Computed values

rev-vdW-DF2 gives CH3NHCH2CH2N(CH3)CH3 adsorbed on Al-terminated Ni2Al3(10-11) a zero-point energy change on adsorption (ΔZPE) of 0.08 eV, a net QTAIM charge on the adsorbate of -0.32 e, an adsorption-induced work function change at a coverage of one adsorbate per 1.21 nm² of -1.32 eV and a highest harmonic vibrational frequency of the adsorbate of 3122 1/cm. harmonic transition-state theory on RPBE//rev-vdW-DF2 gives RuCl4(ads) → RuCl3(ads) + Cl(ads) on Ru(0001) at a C2H5 precoverage of 4.9 nm⁻² (A = 1.02 nm²) (remark: the layer rearranges into a higher form than its reference, and a lower one may exist; the layer has a lower arrangement that the search missed; the barrier may be too high, as the path starts above the reactants' lowest state; the search may have missed a lower arrangement of the layer; may be too fast, as any rise to the separated fragments isn't counted) a log10 kf(200 °C) in s⁻¹ of 2.4, a log10 kf(300 °C) in s⁻¹ of 4.2 and a log10 kf(400 °C) in s⁻¹ of 5.5. r2SCAN+rVV10 + harmonic transition-state theory on rescaled r2SCAN geometries and vibrations predicts that I migration by the interstitial mechanism in NiSi in Pnma (at rest I takes a site of Si and pushes that atom out, in the fastest direction, along [010], under 1 bar each of HI and H2, as if the solution stayed dilute and no compound formed) (remark: not checked against measurements; the lowest interstitial has a host atom off its site, which may take a high barrier to reach; the small cell strains the interstitial, raising its energy; the small cell strains the saddle, raising its energy; one saddle of the network is mostly a move of host atoms, with an assumed prefactor) has a log10 P (permeability in atoms/m/s, T = 100 °C) of -105.6, a log10 P (permeability in atoms/m/s, T = 400 °C) of -51.1 and a log10 P (permeability in atoms/m/s, T = 800 °C) of -25.8. r2SCAN-D4//ωB97X-D3(BJ) predicts that the gas-phase ion-pair formation e⁻ + ReO(NMe2) → ReO⁻ + NMe2⁺ (rearranged) + e⁻ (remark: not checked against measurements) has a 0 K thermochemical threshold energy of 8.49 eV. rev-vdW-DF2 predicts that the band of the antisymmetric Ge-O stretch of OH bonded to Ge (one mode per cell) at the reacting site before the step Ge-O-H* + Hf(NMe2)4 → Ge-O-Hf(NMe2)3* + HNMe2 (earlier: GeCl4 binds at O-H and loses Cl as HCl, then H2O replaces the grafted group's Cl with OH, releasing HCl (three times)) on α-cristobalite SiO2(101) surface with 4.9 single silanol groups per nm² (simulation cell of 1.6 nm²) (remark: not checked against measurements) has an integrated IR absorption intensity per cell, polarised along the surface normal of 71 km/mol. r2SCAN ΔSCF on r2SCAN+rVV10 geometries predicts that a Ta atom (bonded to 5 N, and to O of the surface) of intact adsorbed Ta(NMe2)5 on a-Al2O3 with OH coverage of 7.2 nm⁻² (adsorbed at a surface density of 0.45 × 10¹⁴ per cm²) (remark: not checked against measurements; one small patch, and a learned potential made the glass; the surface is metastable, as it has a lower form; partly dissociated, with a bond stretched by over 18%; at best metastable, as a reacted form is lower; a bond of the surface opens; less sure for a transition metal in a compound) has a Ta 4f7/2 XPS shift relative to Ta bonded to 5 N in pentakis(dimethylamido)tantalum vapor of 0.08 eV, an initial-state part of the Ta 4f7/2 shift (relative to Ta bonded to 5 N in gaseous Ta(NMe2)5) of 0.75 eV and a final-state (screening) part of the Ta 4f7/2 shift (relative to Ta bonded to 5 N in gaseous Ta(NMe2)5) of -0.67 eV. r2SCAN+rVV10 gives a freestanding (111)-oriented monoclinic ZrO2 (P21/c) thin film with a thickness of 6 cation layers (bare slab, 2 Y_Zr + 1 V_O per 49 Å² cell, Y in the topmost cation layer) (remark: this method missed its lab check) a segregation energy ΔE_seg (zero for Y at the film centre, negative = more stable) of -0.890 eV per Y. r2SCAN on HSE06 geometries gives the (Li(Mg) + H(i)) complex in MgO (magnesium monoxide) (charge -1, spin 1/2, about C3v symmetry, nucleus: Mg with 1 H at 1.97 Å and 6 O at 2.10 to 2.14 Å, 1.97 Å from the atom with the most spin, mean of 3 alike) (remark: this charge is never the stable one; the isotropic part lacks core polarization) an A_iso(²⁵Mg) of 2.56 MHz and a b(²⁵Mg) = (A∥ − a)/2 of -0.56 MHz. PBE0-D3(BJ)/SMD//B3LYP-D4 gives HF2⁻-induced splitting of the Zr–N bond in the oxidized zirconium nitride surface model ZrF3-NHZr(OH)3 under aqueous conditions (explicit solvation by 3 further H2O, 1 mol dm⁻³ etchant, mechanism in which the metal first coordinates the new ligand) (remark: this method missed its lab check; the metal has fewer neighbors than in many solids, so may react far more easily than its film; the metal may hold too few waters; ωB97M-V's barriers on metals are below measured ones; forms with a further bridge, which can be much lower, were left out) an overall free-energy barrier ΔG‡ (25 °C, largest climb from the reactants or any earlier minimum) of 63.2 kJ/mol and a decadic logarithm of the Eyring–Polanyi rate per bond in s⁻¹ at 25 °C with etchant at 1 mol dm⁻³ of 1.7. harmonic transition-state theory on optB88-vdW//rev-vdW-DF2 predicts that the reaction Cu(C2H5)* + H* → Cu* + C2H6* on Al/Cu-terminated η2-CuAl(001) (axes b < c < a) (remark: the same calculation in rev-vdW-DF2 missed its lab check on barriers) has a log10 of the site-normalized backward rate constant in s⁻¹ at unit coverages, 300 °C of 3.4. r2SCAN on r2SCAN+rVV10 geometries gives a surface Pt atom (bonded to 9 Pt, and to Si of the adsorbate; 0.1 Å above the adsorbate-free surface's top heavy atom; one of 2 alike) beside reacted SiH2I2 (split into SiH (on Pt), H (on Pt) and 2 × I (on Pt)) on bare Pt(111) (coverage 0.94 per nm²) (remark: other products may be lower) a ground-state Bader charge of Pt of -0.48 e, a q_Bader(Pt) with the core hole (hole charge included) of -0.34 e and a spread of the Pt 4f7/2 initial-state shifts across like atoms (highest minus lowest) of 0.08 eV. RPBE on r2SCAN+rVV10 geometries predicts that the short-circuited Mo(111)/Pca2_1-Hf0.5Zr0.5O2(001)/Mo(111) heterostructure (8 cation layers thick, ordered alloy, bcc Mo strained to match the film, abrupt interfaces, single domain, polarization referenced to cubic fluorite) (remark: the same calculation in r2SCAN+rVV10 missed its lab check; the electrode is strained by up to 6.3%; an electrode reconstructed; includes any change in the interface's bonding) has a Φn(P away from electrode) − Φn(P toward electrode) of -1.05 eV. r2SCAN on HSE06 geometries predicts that the (Si(Hf) + Ta(Hf)) complex in m-hafnium(IV) oxide (charge 0, spin 1/2, about C1 symmetry, nucleus: O with 1 Ta at 2.04 Å and 2 Hf at 2.10 to 2.14 Å, 2.77 Å from the atom with the most spin) has a CQ(¹⁷O) of -1.60 MHz and a ∫(ρ↑ − ρ↓) dV over the atom's Voronoi cell of 0.044 electrons. r2SCAN with HSE06 band edges + a hydrogenic model with r2SCAN's band mass gives B on Sr's site in Aurivillius-phase SrBi2Ta2O9 in Cmc21 (in the growth that favours it most, with chemical potentials relative to the elements of -3.26 eV for B and -5.01 eV for Sr) (remark: not checked against measurements) an E_form at the VBM (q = 0) of 2.93 eV. r²SCAN gives the 18 O atoms (those within 4 Å of the defect) at an O vacancy holding two H (charge 0; as two H on metals; the missing O was bonded to 2 Ga; nearest metals Ga at 1.7 Å, Ga at 1.9 Å, Ga at 2.6 Å, In at 3.4 Å and In at 3.5 Å) in amorphous In-Ga mixed oxide with a molar In-to-Ga ratio of 1:2 (remark: not checked against measurements; a learned potential made the glass; includes a lasting rearrangement of the glass) an average defect-induced change in the initial-state O 1s binding energy of the same atoms of 0.04 eV. r2SCAN+rVV10 gives w-Zn0.67Mg0.33O with 4.17% Ce and 4.17% compensating vacancies on the cation sublattice (no applied stress, one quasirandom Zn28Mg16Ce2O48 supercell, lowest-energy route found for polarity inversion of 48 f.u., path unconstrained) (remark: not checked against measurements) a ferroelectric switching barrier of 24.9 meV per formula unit. r2SCAN ΔSCF on r2SCAN+rVV10 geometries predicts that an F atom (bonded to C; F-C 1.38 Å; one of 4 alike) of intact adsorbed hexafluorobutadiene on adsorbate-free Al(111) (adsorbed at a surface density of 0.91 × 10¹⁴ per cm²) (remark: not checked against measurements; at best metastable, as a reacted form is lower) has a ΔEB(F 1s) + Φ(adsorbate-free surface), relative to gaseous C4F6 F bonded to C at 1.31 Å of -4.87 eV, an initial-state part of the F 1s shift (relative to F bonded to C in gaseous C4F6, F-C 1.31 Å, after adding the adsorbate-free surface's work function) of -2.27 eV and a final-state (screening) part of the F 1s shift (relative to F bonded to C in gaseous C4F6, F-C 1.31 Å, after adding the adsorbate-free surface's work function) of -2.60 eV. RPBE//r2SCAN+rVV10 gives the etch step (*N)2SiF2 + HF(g) + H2O(g) → (*N)SiF3 + *NH + H2O(g) (HF breaking the Si-N back bond, with H2O as the proton's relay; once the site has reacted with 1 HF; the site also has a dative bond to *NH2) on β-Si3N4(0001) surface with 6.0 NH2 and 6.0 NH groups per nm² (cell area 1.50 nm²) (remark: not checked against measurements; a proton is already shared or passed in the adsorbed state) a co-adsorption energy of both molecules before reaction (negative if bound) of -0.55 eV. r2SCAN+rVV10 gives the reaction Mn* + Cl* + CF3COOH(g) → Mn(CF3COO)* + HCl(g) at a top Mn atom (originally bonded to 5 Cl) on (10-14) MnCl2 (cell area 1.58 nm²) (remark: not checked against measurements) a reaction energy for uptake of the ligand of 0.07 eV. HSEsol gives Li on Be's site next to Li on Be's site in wurtzite BeO in P63mc (in its lowest form at each charge) (remark: not checked against measurements) a P_min (q = -1, EF at VBM), lowest principal value of the elastic dipole tensor Pij (P > 0 for expansion) of 4.1 eV, a middle eigenvalue of the elastic dipole tensor, charge state -1, EF at the valence band maximum (positive for lattice expansion) of 18.8 eV and a largest principal value of the elastic dipole tensor in charge state -1 with the Fermi level at the VBM (positive for lattice expansion) of 19.0 eV. GGA-PBEsol predicts that Sn_3 on Si(111):CH3, one CH3 per outermost Si atom (lowest-energy isomer identified, without surface reaction) (remark: the same calculation in r2SCAN+rVV10 missed its lab check; the program warned about an electronic state) has an energy released per atom on forming the adsorbed cluster from free gas-phase atoms (positive if exothermic) of 2.09 eV. rev-vdW-DF2 gives CO adsorbed on Si-terminated PtSi(011) (axes b < a < c) carrying 15.8 preadsorbed Si per nm² (A = 1.58 nm²) (remark: the surface itself rearranges; the search may have missed a lower arrangement of the layer) a smallest bond length between C of the adsorbate and Si of the surface of 1.86 angstrom, a smallest bond length between O of the adsorbate and Si of the surface of 1.69 angstrom and a length of the C–O bond in the adsorbed state of 1.51 angstrom. ωB97M-V/SMD//B3LYP-D4 gives the fourth transition state in the aqueous cleavage of the Si-N bond of Si(NH2)(OH)2-NHSiH3 (a cluster model of silicon nitride) by HF with H3PO4 (3 further explicit waters, etchant at 1 mol/L, its parts already together, associative path; at this point: 3 H transfers) a Wiberg bond index of the Si–N bond to the leaving group of 0.46, a charge of the central Si in Knizia's intrinsic atomic orbital scheme of 1.84 e and an intrinsic atomic orbital (IAO) charge of the departing nitrogen of -0.93 e. DD-PBE0 on HSE06 geometries gives vanadium (V, which isn't a vacancy) on Hf's site in HfSiO4 in I41/amd (charge -1, spin 1, about Cs symmetry, nucleus: O with 1 Si at 1.62 Å, 1 V at 2.16 Å and 1 Hf at 2.21 Å, 2.16 Å from the atom with the most spin) a ¹⁷O hyperfine coupling (Axx + Ayy + Azz)/3 of 1.21 MHz, a ¹⁷O dipolar hyperfine coupling T (A∥ = a_iso + 2T) of 0.53 MHz, a CQ(¹⁷O) of 3.20 MHz and a ∫(ρ↑ − ρ↓) dV over the atom's Voronoi cell of 0.017 electrons. r²SCAN predicts that a Zn atom (bonded to 4 O; 3.22 Å from the defect) at an O vacancy holding one H (charge -1; as H on metal; the missing O was bonded to 1 In and 3 Zn; nearest metals Zn at 1.8 Å, Zn at 2.0 Å, Zn at 2.2 Å, In at 2.7 Å and Zn at 3.0 Å) in amorphous In-Zn mixed oxide with a molar In-to-Zn ratio of 1:5 (remark: such values missed their lab check; a learned potential made the glass; it may ionize in a larger cell; metals trap two of the electrons, and in HSE06 such forms are almost never as stable as charge +1; includes a lasting rearrangement of the glass) has a ⁶⁷Zn quadrupole coupling constant (C_Q) of 18.3 MHz and an asymmetry parameter η of the electric field gradient tensor of 0.28. rev-vdW-DF2 gives an ordered monolayer of the phosphonic acid C4H11O3P (R-PO(OH)2 → RPO3* + H2, R = butyl) on bare Au(111) substrate (molecular coverage 4.58 nm⁻², 1 per periodic cell) (remark: this kind of calculation missed its lab check; without the herringbone reconstruction) a monolayer thickness (top atom of the uncoated surface to top atom of the molecules, excluding H) of 7.1 angstrom. optB88-vdW//rev-vdW-DF2 gives (CH3)3CNH2* dissociation to CH3C(CH2)(CH3)NH2* and H* on Ir(111) with 1.9 preadsorbed methylcyclopentadienyl groups per nm² (A = 1.61 nm²) (remark: the same calculation in rev-vdW-DF2 missed its lab check on clean surfaces' barriers; the clean surface's cell may differ in width) a ΔEa,app (covered − clean), with gas-phase reference states of 0.45 eV. r²SCAN gives the Cd(W) defect in cubic WN (tungsten mononitride) in Pm-3m (chemical-potential range limited by precipitation of the pure elements or by vacancies forming spontaneously, without other compounds as competing phases) (remark: not checked against measurements) a solution energy of Cd under W-rich conditions, relative to bulk Cd of 4.25 eV and a solution energy of Cd under N-rich conditions, relative to bulk Cd of 3.29 eV. CCSD(T)//ωB97X-D3(BJ) predicts that gaseous AsMe2(tBu) (name: (tert-butyl)dimethylarsine) has a first vertical ionization energy of 8.33 eV and an AIE of 7.73 eV. CCSD(T)//ωB97X-D3(BJ) predicts that the gas-phase dissociative electron attachment e⁻ + GaCl2(NMe3) → GaCl(NMe3) + Cl⁻ (remark: not checked against measurements) has a 0 K thermochemical threshold energy of -0.85 eV. PW6B95-D3(BJ)//ωB97X-D3(BJ) gives the gas-phase ligand exchange SnCl4 + SiH(CH3)3 → SnHCl3 + SiCl(CH3)3 (remark: not checked against measurements) an enthalpy of reaction at 298 K of -44.1 kJ/mol. harmonic transition-state theory on r2SCAN+rVV10//rev-vdW-DF2 gives SiH2Cl2* → SiH2Cl* + Cl* on Co/Si-terminated CoSi(100) with 3.4 preadsorbed CH2CHCH2 per nm² (A = 1.17 nm²) (remark: the same calculation in rev-vdW-DF2 missed its lab check on clean surfaces' barriers; the saddle has no imaginary mode on a rigid slab; the layer rearranges into a higher form than its reference, and a lower one may exist; the slab's lower magnetic state isn't used) a log10 of the reactive uptake coefficient at 300 °C, excluding site blocking by the layer of 0.0.